Computed values

## gas-phase oxidative addition Pt(CH3)2(cod) + NH3 → PtH(CH3)2(NH2)(cod), cod: 1,5-cyclooctadiene
ωB97X-D3(BJ) results
remark: the path may end in a higher isomer of the product
entropy of reaction at 298 K and 1 bar: -150.8 J/(mol K)
change in zero-point energy on reaction: 7.6 kJ mol⁻¹

## gas-phase reaction Ru(C6H6) + C6H5OH → RuH(OC6H5)(C6H6), second reactant: a molecular model of a phenolic hydroxyl; surface modeled: an oxidised carbon mask, or a resist
transition-state theory with Eckart tunneling on ωB97M-V//ωB97X-D3(BJ) (ωB97X-V for some structures) results
remark: not checked against measurements; another of the model's groups binds in the highest saddle, which may lie too low; needs a change of spin, so may be far slower; overstated, as the saddle lies below the reactants
log10 of the high-pressure rate constant k_∞ (cm³ molecule⁻¹ s⁻¹) on the singlet potential energy surface at T = 100 °C: -10.4
log10 of the high-pressure rate constant k_∞ (cm³ molecule⁻¹ s⁻¹) on the singlet potential energy surface at T = 200 °C: -11.5
log10 of the high-pressure rate constant k_∞ (cm³ molecule⁻¹ s⁻¹) on the singlet potential energy surface at T = 300 °C: -12.3
log10 of the high-pressure rate constant k_∞ (cm³ molecule⁻¹ s⁻¹) on the singlet potential energy surface at T = 400 °C: -12.7